Calculations on the (10-1) surface of Rh2In5 (C2/m) with r2SCAN+rVV10 yield a work function of 4.22 eV. Calculations on the (110) facet of GaPtNi2 (No. 123) with r2SCAN meta-GGA yield a work function of 4.51 eV.